First-principles data

r2SCAN+rVV10 run on amorphous SiCN:H dielectric whose H atomic fraction is 21% (represented by Si46N32C26H28), one triplet O2 molecule, at one cell's lowest site, centred 2.15 Å from the nearest atom of the undisturbed glass, closest contact O to H 2.10 Å, at rest (remark: the glass is a bond-switching model; the search can miss sites where the gas takes an electron or reacts; for the intact gas, which may also react with the glass) finished: highest harmonic frequency of the guest (host atoms fixed) = 1480 cm⁻¹, 2nd highest guest harmonic frequency in the frozen-host approximation = 170 cm⁻¹, guest harm. vib. freq. (3rd highest, glass fixed) = 150 cm⁻¹, rigid-host harmonic frequency ω of guest mode 4 (in descending order of frequency) = 120 cm⁻¹, rigid-host harmonic frequency ω of guest mode 5 (in descending order of frequency) = 100 cm⁻¹, rigid-host harmonic frequency ω of guest mode 6 (in descending order of frequency) = 90 cm⁻¹